First-principles data

LAK on r²SCAN geometries predicts that an H atom (neighbours Ga at 1.67 Å (which has 3 O), Zn at 1.77 Å (3 O); nearest O at 2.67 and 2.74 Å) at an O vacancy holding two H (charge +2; as one H on metal and a hydroxyl; the missing O was bonded to 2 In, 1 Ga and 1 Zn; nearest metals Ga at 1.7 Å, Zn at 2.0 Å, In at 2.6 Å, In at 2.9 Å and Ga at 3.1 Å) in amorphous InGaZnO₄ with a low mass density of 5.53 g cm⁻³ (remark: such values missed their lab check, which had only other elements; a learned potential made the glass) has a quadrupole coupling C_Q of ²H of 0.077 MHz and a field-gradient asymmetry η of 0.08.